Computed values

perovskite potassium magnesium trifluoride was studied in r²SCAN with HSE06 band edges (remark: only lower bounds), where its p-type pinning energy E_pin(p) − E_VBM equals -0.30 eV and its n-type pinning energy below the conduction band minimum equals 0.92 eV. The (001) face of HfVO4 (C2/m) (O-terminated, with O and HfV beneath) was studied in r²SCAN+U, where its calculated surface gap equals 0.55 eV.